{"compound": "LiCa3RuO6", "space_group": "R-3c", "system": "(10-11) surface", "method": "r²SCAN", "remark": "may be polar", "E_surf [J m-2]": 1.32}